| crystal | symmetry | functional | remark | energy of mixing from Zn4Al and Zn4Ga in the R-3m structure [meV/atom] |
|---|---|---|---|---|
| Zn8AlGa | C2/m | GGA-PBEsol | doubtful: the cell and its end members may not have kept one structure | -0.056 |